First-principles data

| crystal | symmetry | method | formation energy [eV per atom] |
|---|---|---|---|
| CuCoSe2Br4 | C2 | r2SCAN+rVV10 | -0.34 |